Computed values

crystal; symmetry; method; interband ε2 at 3 eV; interband ε2 at 5 eV
Y5IrTe4; I4/mmm; r2SCAN+rVV10; 9.2; 10